{"compound": "orthorhombic Zn₄CoY", "space_group": "Pmma", "method": "r²SCAN", "ρλ along the worst axis [×10⁻¹⁶ Ω m²]": 35.1}